First-principles data

At the B3LYP-D4/C-PCM with no outer waters level, aqueous [Si(C3H5O3)(OH)3] (tetrahedral, singlet, ligand bound by 1 alcohol O, protonated at carboxyl O; ligand, in any protonation state: L-lactate) shows a bond length from Si to the ligand's alcohol O of 1.634 Å, a shortest bond length from Si to hydroxide of 1.632 Å and a longest bond length from Si to hydroxide of 1.637 Å.